According to PBE, the (0001) facet of hexagonal Pb-Sn compound Pb$_{3}$Sn in P6$_{3}$/mmc (d$_{slab}$ = 5.6 Å) (remark: doubtful: it includes the strain energy of another functional's geometry) has a surface energy σ of 0.2 J m⁻².